Computed values

Task: estimate the PBE0-D3(BJ) result for the gas-phase reaction ReCp(CO)2(OH2) → ReCp(CO)2 + H2O.
Answer: Re-O distance to the leaving ligand in the reactant 2.247 Å, total Wiberg-Mayer bond order to the leaving ligand 0.30, relaxed force constant of the bond that breaks 107 N/m, Bader charge on the leaving ligand in the reactant 0.08 e and electronic dissociation energy to unrelaxed fragments 111 kJ/mol